formula  space group  case  method  remark  energy of substitution [eV]
trigonal MnRhP  P31m, no. 157  substitutional Ru impurity at the Rh site, 1 in 9  DFT-PBEsol  -  0.45
PbCd3Se3Te  Pmm2  Sb substituting for Te, 1 in 4  r2SCAN+SOC  doubtful: it includes the strain energy of another functional's geometry  1.74
monoclinic CuCd2GaS4  Cm, no. 8  substitutional Sn impurity at the Ga site, 1 in 4  DFT (LDA)  doubtful: it includes the strain energy of another functional's geometry  1.35
tetragonal Sc2HfIn  P4/mmm, no. 123  substitutional Zr impurity at the Sc site, 1 in 16  MACE-MPA-0 (machine-learned potential)  -  0.09
filled skutterudite BaPt4Ge12  -  substitutional Cu impurity at the Pt site, 1 in 8  DFT (LDA)  doubtful: it includes the strain energy of another functional's geometry  1.56
orthorhombic Nb2Tl5S4Cl9  Immm, no. 71  substitutional Cd impurity at the Tl site (6-fold site), 1 in 10  DFT-r2SCAN  -  1.13
orthorhombic HfWSi  Pnma, no. 62  substitutional Al impurity at the Si site, 1 in 8  DFT (LDA)  doubtful: it includes the strain energy of another functional's geometry  1.22
1T-NbS2  P-3m1  O substituting for S, 1 in 18  SevenNet-0 (machine-learned potential)  doubtful: it includes the strain energy of another functional's geometry  -2.32
orthorhombic Zn2SSe  Pmm2, no. 25  substitutional Te impurity at the S site (site 1 of 3), 1 in 6  DFT-PBEsol  -  1.05
Cs2PbZn2S4  C2/m  Te substituting for S (3-fold site), 1 in 12  WC  doubtful: it includes the strain energy of another functional's geometry  1.09
PdCu4  C2/m  Ni substituting for Pd, 1 in 6  DFT-r2SCAN  -  0.54
Nb6IrNi  Pm-3  Ag substituting for Ir, 1 in 4  DFT-PBEsol  -  2.65
Sn3PtS6Te2  Cm  In substituting for Sn (next to 4 S and 2 Te), 1 in 12  MACE-MPA-0 (machine-learned potential)  -  -0.02
orthorhombic ZrPdSi  Pnma, no. 62  substitutional Bi impurity at the Zr site, 1 in 8  DFT-r2SCAN  -  4.29
Ti7CuAl6  P2/m  Zr substituting for Ti (site 2 of 4), 1 in 14  DFT-PBEsol  -  0.09
tetragonal CdAs2  I4122, no. 98  substitutional Mg impurity at the Cd site, 1 in 8  MS-PBEl  doubtful: it includes the strain energy of another functional's geometry  -0.86